Simulation summary

Ca2RuIrO6 (C2/m, no. 12) was studied in optB88-vdW (remark: doubtful), where its CaIrO3–CaRuO3 mixing energy (Cmcm endmembers as reference) equals 0.744 meV per atom.